DFT results

Mo [Im-3m], Mg on Mo's site at the top of the slip by 1/2[1-11] on (110) / RPBE on r²SCAN geometries (remark: not checked against measurements) / ΔE_seg (site adjacent to the fault plane, nearest position, negative = segregation favored) -0.344 eV
MgOs3B4 [Cmcm], at the r2SCAN equilibrium geometry, lattice constants ordered a < c < b / LAK / ballistic conductance per unit area across the (001) plane 0.575 ×10¹⁵ S/m² / ballistic conductance per unit area across the (100) plane 0.434 ×10¹⁵ S/m² / ballistic conductance per unit area across the (010) plane 0.188 ×10¹⁵ S/m² / ballistic conductance per unit area across the (110) plane 0.422 ×10¹⁵ S/m² / ballistic conductance per unit area across the (101) plane 0.451 ×10¹⁵ S/m² / ballistic conductance per unit area across the (011) plane 0.477 ×10¹⁵ S/m²
[Cd(H2O)7]²⁺ + C2H8N2 = [Cd(C2H8N2)(H2O)4]²⁺ + 3 H2O (aqueous), ligand, in any protonation state: ethylenediamine / ωB97M-V/SMD//B3LYP-D4 with 12 explicit outer waters plus a DLPNO-CCSD(T) correction found without them (remark: the same calculation in ωB97M-V/SMD missed its lab check; the method's mean absolute error on like measurements is 2.3 log units; a structure keeps a stray imaginary mode) / log10 of the complex formation constant at 25 °C 9.9
interstitial O in amorphous InGaZnO4 (cooled at 270 K/ps), charge -2, as an oxide ion, with O bonded to Ga at 1.84 Å, Ga at 1.88 Å, Zn at 2.07 Å, In at 2.31 Å / r2SCAN (remark: a learned potential made the glass) / highest harmonic LVM wavenumber of the defect in a rigid host 724 1/cm / net atomic charge of that O from Bader analysis -1.32 e